Formula  Symmetry  System  Method  Ionization energy [eV]
CoTiTaO6  P42nm  (110) surface, no spin  r2SCAN+U  7.45